Calculated properties

r2SCAN+D3(BJ) gives V2S [P4/nmm] a lowest zone-centre optic mode frequency (negative when imaginary) of 83.52 cm^-1. r2SCAN meta-GGA predicts that Cs4P2Zn [R-3m, No. 166] (+0.8% (0001) biaxial strain) has a lowest zone-centre optic mode frequency (negative when imaginary) of 31.34 cm^-1, an average ε∞ of 4.589 and a mean long-wavelength refractive index of 2.142. rVV10 gives BBr3 [P63/m, No. 176] (at 1 GPa) a lowest zone-centre optic mode frequency (negative when imaginary) of 39.57 cm^-1. HSE06+D3 predicts that FHg [I4/mmm, No. 139] (at 4 GPa) has a lowest zone-centre optic mode frequency (negative when imaginary) of 41.39 cm^-1. r2SCAN meta-GGA gives In2MgS3Se [P1, No. 1] (uniaxial strain ∥ [100]: +2.4%) a lowest zone-centre optic mode frequency (negative when imaginary) of 78.15 cm^-1, an average ε∞ of 5.063 and a mean long-wavelength refractive index of 2.250. Stillinger-Weber (force field) gives ordered Hg0.5Zn0.5S0.5Se0.5 [R3m, No. 160] a lowest zone-centre optic mode frequency (negative when imaginary) of 40.61 cm^-1. r2SCAN meta-GGA gives SrTiF5 [C2/c] (at 6 GPa) a lowest zone-centre optic mode frequency (negative when imaginary) of 67.93 cm^-1. HSE06 hybrid DFT predicts that MgOSc3 [Pm-3m, No. 221] (strained +4.5% in shear between [110] and [001]) has a lowest zone-centre optic mode frequency (negative when imaginary) of 207.9 cm^-1. DFT (PBEsol) gives Ga2O3ScZr6 [C2/m, No. 12] a lowest zone-centre optic mode frequency (negative when imaginary) of 88.26 cm^-1. SevenNet-l3i5 (machine-learned potential) predicts that Ga4TiV2 [I4/mmm, No. 139] has a lowest zone-centre optic mode frequency (negative when imaginary) of 108.8 cm^-1. DFT (PBEsol) gives zircon-type LuPO4 [I41/amd] (at 16 GPa) a lowest zone-centre optic mode frequency (negative when imaginary) of -49.18 cm^-1. HISS+SOC gives AlNbTiW [P4mm, No. 99] a lowest zone-centre optic mode frequency (negative when imaginary) of 152.8 cm^-1. DFT (PBEsol) gives BiNbO4 [Cmc21, No. 36] (uniaxial strain ∥ [010]: +1.5%) a lowest zone-centre optic mode frequency (negative when imaginary) of -76.08 cm^-1, an average ε∞ of 6.549 and a mean long-wavelength refractive index of 2.559. SevenNet-l3i5 (machine-learned potential) predicts that PtRhSi2Ti2 [P-6m2, No. 187] (lattice parameters set to Ti2RhPtGa2 values) has a lowest zone-centre optic mode frequency (negative when imaginary) of -58.26 cm^-1. HSE06+D3(BJ) gives I4NbZn [C2/m, No. 12] a lowest zone-centre optic mode frequency (negative when imaginary) of 60.27 cm^-1. r2SCAN meta-GGA gives KLi2S4Sb [I-42m, No. 121] a lowest zone-centre optic mode frequency (negative when imaginary) of 89.33 cm^-1, an average ε∞ of 4.118, a mean long-wavelength refractive index of 2.029 and a birefringence n∥ − n⊥ relative to the optic axis of -0.003.